Ca2AlRhO6 (C2/m)
functional: r²SCAN
mean Rh spin moment together with the spin it induces in its surroundings: 1.99 μB

orthorhombic AgAuAl (No. 63)
functional: r²SCAN
C11: 162 GPa
C12: 106 GPa
C13: 78.2 GPa
C22: 102 GPa
C23: 86.2 GPa
C33: 146 GPa

trigonal TlAgTeCl₆ (No. 149)
functional: r2SCAN+rVV10 shifted to the HSE06 gap
refractive index perpendicular to the c axis at 589 nm: 2.24
RI at 589 nm (along c): 2.21

monoclinic Rb₃YU₂Te₆ (No. 12)
functional: r2SCAN+rVV10
modulus of the U atomic spin moment with SO coupling: 2.66 μB
total spin magnetic moment with spin-orbit coupling: 5.78 μB per formula unit

Hg2CuTi-type Mn₂NiAl
functional: r²SCAN
wavelength of the reflectance dip: 520 nm
R_min at the reflectivity dip: 43 %

monoclinic Fe₃Pd₄ (No. 12)
functional: r²SCAN
elastic shear modulus: 50.5 GPa
tensile modulus: 138 GPa
Poisson's ratio (μ): 0.37
volumetric mass density: 10.1 g/cc
bulk modulus: 175 GPa
universal anisotropy: 2.6

tetragonal BiPuO₄ (No. 141)
functional: r2SCAN+U
net spin moment: 0.5 μ_B/atom

Ba4Ir3O10 (P21/c)
functional: r²SCAN
interband imaginary permittivity ε″ at 3 eV: 2.1
interband imaginary permittivity ε″ at 5 eV: 3.1

tetragonal KPb₂Br₅ (No. 140)
functional: r2SCAN+rVV10
elastic shear modulus: 12.1 GPa
tensile modulus: 30.6 GPa
Poisson's ratio (μ): 0.27
volumetric mass density: 5.75 g/cc
bulk modulus: 20.9 GPa
universal anisotropy: 0.42
measured: KPb2Br5 (monoclinic, P21/c): density = 5.619 g/cm³

monoclinic ordered VTe₁.₅Se₀.₅ (No. 12)
functional: r2SCAN+rVV10
formation energy: -0.6 eV/atom

triclinic C₇H₁₄N₂O₄ (No. 2)
functional: r2SCAN+rVV10
mh at 19° to [001]: 14 m_e
valence-band hole effective mass at an angle of 4° to a: 39 m_e

monoclinic C₆H₁₂Cl₂MnN₄O₂ (No. 14)
functional: r2SCAN+rVV10
C11: 36.8 GPa
C12: 15.8 GPa
C13: 10.7 GPa
C22: 27.3 GPa
C23: 14.1 GPa
C33: 17.0 GPa